1. MoVSe4 (P-6m2): rev-vdW-DF2 magnetic moment 0.14 μ_B/atom
2. ordered MoAs0.75P0.25 (C2), +1% equibiaxial strain in (100): PET-OMat-S (machine-learned potential) atomic volume 16.1 Å³ per atom